Compound  System  Method  Remark  Change in adsorption energy relative to the clean surface (positive = weaker binding) [eV]
CH3 on Mo(321) in the presence of preadsorbed Cp (2.4 × 10¹⁴ cm⁻²)  1.67 nm² cell  optB88-vdW//rev-vdW-DF2  the same calculation in rev-vdW-DF2 missed its lab check on clean surfaces; the layer has a lower arrangement that the search missed; the clean surface was searched harder than the layer; the clean surface's cell may differ in width  0.39
NH2NH on the COD-covered Ru(0001) surface (1.3 COD nm⁻²)  1.59 nm² cell, cod: 1,5-cyclooctadiene  rev-vdW-DF2  this method missed its lab check on clean surfaces; the clean surface's cell may differ in width  0.34